trigonal MgZnO2 in P3m1, trigonal, neutral magnesium vacancy defect (site 1 of 3), 48-atom host supercell | DFT (r2SCAN) | mean outward shift of the defect site's first shell of neighbours 0.135 Å | largest shift of a host atom 0.165 Å